First-principles data

crystal & method & remark & total magnetic moment per atom [Bohr magnetons per atom] \\
\hline
3C-CrBaO3 & SCAN & not the ground state & 0.40 \\